Calculated properties

yttrium(III) fluoride (YF$_3$) in No. 165 by r²SCAN -> magnetization M 0.0 μB/atom
wurtzite AlN in P63mc by r²SCAN -> magnetization M 0.0 μB/atom
PbBi in P-6m2 by r²SCAN -> magnetization M 0.0 μB/atom
lanthanum bismuth oxide (La$_3$BiO$_6$) in No. 206 by r²SCAN -> magnetization M 0.0 μB/atom